Crystal & System & Theory & Remark & Isotropic ²⁷Al hyperfine coupling a [MHz] & Axial ²⁷Al hyperfine coupling b (A∥ = a + 2b) [MHz] \\
\hline
2H-aluminum nitride & substitutional Cr impurity at the Al site (Cr$_{Al}$), charge -1, spin 2, about C3v symmetry, nucleus: Al with 4 N at 1.83 to 1.91 Å, 3.12 Å from the atom with the most spin, mean of 6 alike & PBEsol on HSE06 geometries & the isotropic part lacks core polarization & 5.67 & 0.54 \\